Computed values

| formula | space group | functional | average Bader volume per Y atom [Å3] | average Bader volume per W atom [Å3] | average Bader volume per O atom [Å3] |
|---|---|---|---|---|---|
| Y2WO6 (yttrium oxytungstate) | P212121 | r²SCAN | 12.4 | 8.6 | 13.9 |